Calculated properties

According to HSE06, the (010) facet of ordered In₀.₇₅Ga₀.₂₅P [No. 8] (film thickness 10.2 Å) has an ionization potential of 5.64 eV.